First-principles data

formula	space group	system	functional	remark	result
O vacancy near the interface of orthorhombic HfO2(100) on amorphous SiO2	-	5.0 Å into the amorphous SiO2 from interface 1, total charge 0, reaction: Si-Si + H2O → Si-OH + H-Si	HISS	one path at one site in one model; may include a change elsewhere in the stack; the start differs between HSE06 and r2SCAN; not checked against measurements	initial-state energy relative to the isolated neutral site and gas-phase H2O -0.26 eV
near-interfacial B_i defect in a SiO2/Si3N4 stack	-	1.1 Å into the amorphous Si3N4 from interface 2, bonded to 1 N + 2 O at charge +3, bonded to 1 N + 1 O + 1 Si at charge -1	HSE06	one site in one model; a metastable level; includes a wider rearrangement of the stack; this method missed its lab check	(+1/0) charge transition level above the a-Si3N4 VBM 2.87 eV; EC − Et (+1/0, a-Si3N4) 1.58 eV; (+1/0) charge transition level above the a-SiO2 VBM 5.20 eV; EC − Et (+1/0, a-SiO2) 2.27 eV
monoclinic HfO2	P21/c	Al on Hf's site next to interstitial Li, charge +1, spin 1/2, about C1 symmetry, nucleus: O with 3 Hf at 2.05 to 2.12 Å, 4.93 Å from the atom with the most spin	PBEsol on HSE06 geometries	-	Fermi contact hyperfine coupling a_iso of ¹⁷O -1.96 MHz; anisotropic ¹⁷O hyperfine coupling constant b (A∥ = a + 2b) -3.47 MHz; spin density integrated over the atom's Voronoi cell 0.021 electrons
RhAl	Pm-3m	P trapped at a vacancy of Al	PBEsol on rescaled r2SCAN geometries	not checked against measurements; the small cell strains the interstitial, raising its energy	log10 of the vacancy concentration per host atom required to trap 50% of the P at 100 °C -72.1; log10 of the vacancy concentration per host atom required to trap 50% of the P at 400 °C -40.0; log10 of the vacancy concentration per host atom required to trap 50% of the P at 800 °C -25.1